Simulation summary

At the PET-OMat-S (machine-learned potential) level, SnHg3Mg4S6Te2 (I4mm) shows a heat of formation of -0.63 eV atom⁻¹.